Calculated properties

At the HSEsol level, monoclinic Cu₁₂Hg₆Sn₅SiTe₂₄ [C2, #5] shows a magnetization M of 0.00 μ_B/atom.

At the r2SCAN level, tetragonal LaTh [P4/mmm, #123] shows a magnetization M of 0.00 μ_B/atom.

At the HSE06+D3 level, orthorhombic CsAg [Cmcm, #63] shows a magnetization M of 0.00 μ_B/atom.

At the r2SCAN level, tetragonal Sm₅Pt₂In [I4/mcm, #140] (remark: 4f moments left out) shows a magnetization M of 0.07 μ_B/atom.